First-principles data

V2N (P-31m), O trapped at a vacancy of V, O next to 5 V and 2 N; PBEsol on rescaled r2SCAN geometries (remark: not checked against measurements); binding energy of interstitial O to the vacancy (positive if they attract, without zero-point energy) 1.03 eV; binding energy of interstitial O to the vacancy (positive if they attract, with zero-point energy from r2SCAN) 1.02 eV